Formula	Symmetry	System	Functional	Remark	Result
trigonal Cd1 Cl6 K1 Sb1	P312, no. 149	-	PET-OMAD-S (machine-learned potential)	-	volume 30.4 Å³ per atom
ZrTi2O6	Cm	at 7.5 GPa	DFT (PBEsol)	without LO-TO splitting	top optical phonon 822 cm⁻¹
monoclinic Fr1 In1 S2	C2/c, no. 15	-	DFT (r2SCAN)	-	lowest optical phonon at the zone centre (negative if imaginary) 13.99 cm⁻¹; mean electronic relative permittivity 3.664; long-wavelength refractive index (mean over directions) 1.914
rhombohedral C2 V2 Zr1	R-3m, no. 166	using the TaV2C2 cell parameters	PBEsol+DMFT	-	largest lasting moment of a d shell in the paramagnet 0.109 μB; largest instantaneous moment of a d shell 1.734 μB; mass enhancement of the quasiparticles 1.169